DFT results

Neutral boron at an interstitial site in triclinic MoCuAl10 (P-1, triclinic) (36 atoms/cell) was studied in hybrid DFT (HSE06), where its electronic DOS in a window of about ±0.4 eV centered on the Fermi energy equals 0.364 states/eV per atom.
Within DFT (r2SCAN), the (11-20) facet of rhombohedral Ta2NbWC4 (R3m, rhombohedral) (7.8 Å thick) is found to have an electronic DOS in a window of about ±0.2 eV centered on the Fermi energy of 0.392 states/eV per atom.
monoclinic ZrTi3Si4O16 (C2, monoclinic) was studied in DFT (r2SCAN), where its average distance d_avg from Zr to the 8 nearest atoms equals 2.179 Å and its average distance d_avg from Ti to the 8 nearest atoms equals 2.115 Å.
Within rev-vdW-DF2, the (10-10) surface of kotulskite (PdTe) (P63/mmc) (10.8 Å film) is found to have an E_vac − E_F of 4.9 eV.
Within DFT (r2SCAN), tetragonal ScHf4Zn5 (P4/mmm, tetragonal) is found to have a unit-cell edge length a of 3.276 Å and a unit-cell edge length c of 16.56 Å.
The (100) facet of tetragonal LaPdZnGe2 (I-4m2, tetragonal) (4.2 Å thick) was studied in DFT (r2SCAN) (remark: doubtful), where its E_vac − E_F equals 4.1 eV.
Within MS1, triclinic Zr4Zn2O (P-1, triclinic) is found to have an electronic DOS in a window of about ±0.4 eV centered on the Fermi energy of 0.765 states/eV per atom.
tetragonal Ba2Au (I4/mcm, tetragonal) was studied in hybrid DFT (HSE06) (remark: doubtful: it includes the strain energy of another functional's geometry), where its formation enthalpy equals -0.4 eV atom⁻¹.
Within DFT (r2SCAN), a neutral O vacancy (3-fold site) in ZnBi2MnO6 (R3) (30-atom cell) is found to have a total spin magnetic moment of the cell of 9 μB and a highest spin moment of any atom of 3.142 μB.
Within DFT (r2SCAN), hexagonal Hf2GaC (P63/mmc, hexagonal) is found to have a volume of 16 A^3/atom.
Within hybrid DFT (HSE06), the (110) facet of tetragonal MoRu3Al2 (P4/mmm, tetragonal) (6.3 Å thick) is found to have an E_vac − E_F of 4.9 eV.
Bi substituting for Se (site 6 of 7) in W3MoSSe7 (Pm) (1 in 14) was studied in hybrid DFT (HSE06) (remark: doubtful: the moment doesn't fit the electron count, so bands are partly filled on this k-mesh), where its calculated widest band gap in the vicinity of the Fermi level equals 0.996 eV, its calculated energy of the lowest unoccupied state relative to the highest occupied state equals 0.000 eV, its total spin magnetic moment of the cell equals 0.500 μB and its highest spin moment of any atom equals 0.092 μB.